DFT results

Ge, N at a substitutional site (NGe), in its lowest form at each charge / r²SCAN / relaxation volume at charge -1, Fermi level at the top of the valence band -18.6 Å^3 / defect relaxation volume in charge state -1 at EF = E_CBM -26.0 Å^3 / dE_f/dε_∥ ((001) biaxial strain, tension positive, charge state -1, EF = E_VBM) 108 meV/% / lowest slope of formation energy vs. tensile strain among defect orientations, uniaxial stress along [110], charge -1, Fermi level at the valence band maximum -10 meV/% / maximum strain derivative of the defect formation energy over orientations, uniaxial tension along [110], charge state -1, Fermi level at the VBM 116 meV/%
a-HfO2 sandwiched between two W(110) electrodes / r²SCAN (remark: one small model of the interface) / Bader electrons gained by the electrode per unit interface area -1.79 per nm²